| formula | space group | system | method | remark | result |
|---|---|---|---|---|---|
| ordered Zr0.5Hf0.5S1.5Te0.25Se0.25 | Cm, No. 8 | - | DFT-LDA | - | average DOS within approximately ±0.4 eV of the Fermi level 0.168 states/eV per atom |
| W3CrTa4N4 | I4mm, No. 107 | - | DFT (PBEsol) | - | average DOS within approximately ±0.4 eV of the Fermi level 0.295 states/eV per atom; arithmetic mean of the Voigt and Reuss shear moduli 188.9 GPa; Hill-averaged Young's modulus 477.7 GPa; highest Γ-point phonon frequency of the simulation cell 642.5 cm-1; mixing enthalpy with respect to P4/nmm TaCrN and P4/nmm TaWN 8.556 meV/atom; ν_H 0.265 |
| ZnAg2Ca3 | C2/m, No. 12 | substitutional Cd on the Ag site, substituted fraction x = 1/8 | r2SCAN meta-GGA | - | average DOS within approximately ±0.4 eV of the Fermi level 0.681 states/eV per atom |
| CuMgAg2Sc4 | Amm2, No. 38 | - | DFT (PBEsol) | - | average DOS within approximately ±0.4 eV of the Fermi level 0.948 states/eV per atom |
| In2Ru2LaB | P4/mmm, No. 123 | neutral He in an interstitial position, supercell of 24 atoms | r2SCAN+D3(BJ)+SOC | - | average DOS within approximately ±0.4 eV of the Fermi level 0.400 states/eV per atom |
| La2Cu3Ge | Fmmm | neutral Ge vacancy, 36-atom cell | r2SCAN meta-GGA | - | average DOS within approximately ±0.4 eV of the Fermi level 0.641 states/eV per atom |
| ZrSc3O6 | P21/m, No. 11 | neutral O-site vacancy (site 2 of 6), supercell of 40 atoms | r2SCAN+rVV10 | - | average DOS within approximately ±0.4 eV of the Fermi level 0.105 states/eV per atom |
| Mn2Ba2As2N | C2/m, No. 12 | - | HSE06 hybrid DFT | - | average DOS within approximately ±0.4 eV of the Fermi level 0.425 states/eV per atom |
| Cu8Ni4Y | C2/m, No. 12 | - | HSE06 hybrid DFT | - | average DOS within approximately ±0.4 eV of the Fermi level 0.335 states/eV per atom |
| Ta3Ti3Si4 | C2, No. 5 | - | r2SCAN+rVV10 | - | average DOS within approximately ±0.4 eV of the Fermi level 0.338 states/eV per atom |
| hexagonal SnTi3 | - | substitutional Ir on the Sn site, substituted fraction x = 1/6 | DFT (PBEsol) | - | average DOS within approximately ±0.4 eV of the Fermi level 1.221 states/eV per atom |
| Ga5Ni | I4/mcm, No. 140 | - | DFT-LDA | doubtful | average DOS within approximately ±0.4 eV of the Fermi level 0.261 states/eV per atom |